Calculated properties

1.7 HBr nm⁻² on initially bare hexagonal La2O3(0001), surface area of 1.20 nm² per cell
functional: r²SCAN+rVV10
mean Bader charge before modification of surface O bonded to 1 H of the added atoms: -1.38 e
mean QTAIM (Bader) atomic charge of surface O in the modified surface, 1 added H attached: -1.34 e
average initial length of the O–La back bonds left unbroken by the modification, for surface O atoms that bond to 1 added H: 2.348 Å
mean bond distance from surface O carrying 1 added H to its back-bonded La neighbours, intact bonds, after modification: 2.580 Å

amorphous CaMgSi2O6, one H2O molecule, at one cell's bottleneck, in a ring of 3 Mg, 2 Si and 5 O atoms, centred 1.52 Å from the nearest atom of the undisturbed glass, closest contact H to O 1.54 Å, at the transition state
functional: r²SCAN+rVV10
remark: a learned potential made the glass; bonds of the glass change; for the intact gas, which may also react with the glass; one of the path's saddles is unconfirmed, so the barrier may be too low; a lower path may be missing
highest harmonic frequency of the guest (host atoms fixed): 3650 cm^-1
harmonic vibrational frequency of the guest's 2nd highest mode with the glass atoms frozen: 2920 cm^-1
3rd highest harmonic frequency from the guest-only partial Hessian: 1600 cm^-1
harmonic vibrational frequency of the guest's 4th highest mode with the glass atoms frozen: 1140 cm^-1
harmonic vibrational frequency of the guest's 5th highest mode with the glass atoms frozen: 780 cm^-1
harmonic vibrational frequency of the guest's 6th highest mode with the glass atoms frozen: 540 cm^-1

an O vacancy near the interface of HfO2/SiO2 on Si0.5Ge0.5(001) strained to Si, 0.3 Å into the Si0.5Ge0.5 from interface 1, the upper (001) face of Si0.5Ge0.5 against SiO2, total charge 0, reaction: Si-Si + HF → Si-F + H-Si
functional: RPBE
remark: one path at one site in one model; an end point may not be fully relaxed; not checked against measurements
final-state energy relative to the isolated neutral site and gas-phase HF: 0.25 eV

α-quartz SiO2 (P3221), Ga on Si's site next to interstitial K, charge +1, spin 1/2, about C1 symmetry, nucleus: Si with 4 O at 1.59 to 1.69 Å, 1.69 Å from the atom with the most spin
functional: PBEsol on HSE06 geometries
remark: HSE06, which gave the structure, may spread the hole too far; the isotropic part lacks core polarization
isotropic hyperfine constant a(²⁹Si): 21.7 MHz
²⁹Si dipolar hyperfine coupling T (A∥ = a_iso + 2T): -0.63 MHz

splitting of surface-bound Ta(CH3O)5(NH2) into surface-bound Ta(CH3O)4(NH2) and CH3O on the nitrogen-terminated (10-11) face of the epsilon phase of TaN
functional: harmonic transition-state theory on RPBE//rev-vdW-DF2
remark: a bond is so stretched that an adsorbate may be little more than its pieces; an earlier saddle may be higher; no saddle was found on the path
log10 k_b (s⁻¹ per site, unit coverages) at 300 °C: -6.6

4H-SiC slab with a bare (11-20) face, surface Si atom (bonded to 3 C, and to Cl of the adsorbate; 0.1 Å below the adsorbate-free surface's top heavy atom; one of 2 alike) beside reacted SiH2Cl2 (split into ClH2Si (on C and Si) and Cl (on Si)), surface coverage 0.93 nm⁻²
functional: r²SCAN on r²SCAN+rVV10 geometries
remark: other products may be lower
ground-state QTAIM charge of Si: 2.72 e
final-state partial charge on Si from Bader analysis, including the charge of the core hole: 1.91 e
spread of the Si 2p3/2 initial-state shifts across like atoms (highest minus lowest): 0.15 eV

orthorhombic MgZnO2 (Pmc21), interstitial K atom (K_i), alloy with ordered site occupancies
functional: DD-RSH-CAM
remark: a lower state may be missing; this method missed its lab check
highest stable charge state: 1 e
lowest stable charge state q: 0.00 e

amorphous InGaO_x (In/Ga = 1/2), O atom (neighbours Ga at 1.85 Å (which has 4 O), Ga at 1.87 Å (4 O), In at 2.28 Å (6 O); 2.34 Å from the defect) at an O vacancy holding one H (charge +1; as H on metal; the missing O was bonded to 1 In and 2 Ga; nearest metals Ga at 1.9 Å, In at 2.3 Å, Ga at 2.5 Å, Ga at 2.8 Å and Ga at 3.5 Å)
functional: r²SCAN ΔSCF
remark: not checked against measurements; a learned potential made the glass; without the cell's charged background, about 0.2 eV higher per unit of positive charge
O 1s XPS binding energy shift vs. the mean over O atoms in the defect-free film: 0.05 eV

gallium monophosphide, Ba-for-Ga substitution (Ba_Ga)
functional: DFT (r2SCAN)
Bader charge of the Ba atom in charge state +1: 1.30 e
Bader charge of the Ba atom in charge state 0: 1.25 e
Bader charge of the Ba atom in charge state -1: 1.24 e

NO on a fluorinated β-Ga2O3(010) slab with 2.9 terminal and 8.7 bridging F per square nanometre, adsorbed without dissociation, 0.73/nm²
functional: RPBE-D3//r²SCAN+rVV10
remark: not checked against measurements; the surface is metastable, as it has a lower form
adsorption energy, negative when adsorption is favourable: -0.50 eV

gas-phase dissociative ionization e⁻ + Fe(allyl)2 → Fe(allyl) + allyl⁺ + 2 e⁻
functional: CCSD(T)//ωB97X-D3(BJ)
remark: not checked against measurements; some of this molecule's thresholds have a large triples correction; a ground state's spin is unsure
thermochemical reaction threshold ΔE(0 K): 11.55 eV

homogeneous gas reaction in which Ti(CH3)3Br and Al(CH3)3 swap ligands to yield Ti(CH3)4 and Al(CH3)2Br
functional: ωB97X-D3(BJ)
distance between the Ti and Br atoms of the reacting bond in the first reactant: 2.36 Å
Mayer bond order of the reacting Ti-Br bond in the first reactant: 1.03
net charge on the Ti atom in reactant 1 by Hirshfeld partitioning: 0.50 e
Al–C interatomic distance for the bond undergoing reaction in the second reactant: 1.96 Å
Mayer bond order of the second reactant's reacting aluminum–carbon bond: 1.05
q_Hirshfeld(Al) in reactant 2: 0.59 e

clean Pt(111), ordered monolayer of the phosphonic acid C8H19O3P (R-PO(OH)2 → RPO3* + H2, R = octyl), molecular coverage 4.28 nm⁻², 2 per periodic cell
functional: rev-vdW-DF2
number of gauche dihedrals in the tail chains: 0 per cell
avg. no. of bonds to substrate: 3 per molecule
average O–Pt bond length (molecule–surface): 2.07 Å

hydroxylated monoclinic HfO2(-111), with 2.3 terminal OH, 2.3 bridging OH and 2.3 H2O per nm², C atom (in C2H5Zn; bonded to 3 H and C) of the adsorbed product of the step O-H* + ZnEt2 → O-ZnEt* + C2H6, coverage 0.76 per nm²
functional: r²SCAN ΔSCF on r²SCAN+rVV10 geometries
remark: its lab check passed, but had no case like this; the product may have lower forms
binding energy E_b of the carbon 1s level with respect to the vacuum level of the surface without adsorbates (calibrated to one measured line): 289.45 eV

perovskite SrHfO3 with 1 Bi and 1 Li both substituting for Sr per 8 formula units, lowest in energy of the configurations tested, no applied stress, space group Pm, referred to pseudocubic axes a ≤ b ≤ c
functional: PBEsol on r²SCAN+rVV10 geometries
remark: not checked against measurements
mean Born dynamical charge of strontium in the a direction: 2.44 e
mean Sr BEC along b: 2.57 e
mean Z*_cc(Sr): 2.58 e
mean Born dynamical charge of bismuth in the a direction: 4.28 e
mean Bi BEC along b: 3.77 e
mean Z*_cc(Bi): 4.60 e

amorphous GaZnO_x (Ga/Zn = 2/1), O atom (bonded to 3 Ga; 3.34 Å from the defect) at an O vacancy holding one H (charge -1; as H on metal; the missing O was bonded to 2 Ga and 2 Zn; nearest metals Ga at 1.6 Å, Ga at 2.1 Å, Zn at 2.4 Å, Zn at 3.3 Å and Zn at 3.4 Å)
functional: HSE06 on r²SCAN geometries
remark: such values missed their lab check; a learned potential made the glass; metals trap two of the electrons; includes a lasting rearrangement of the glass
¹⁷O quadrupole coupling C_Q (eQV_zz/h): 5.05 MHz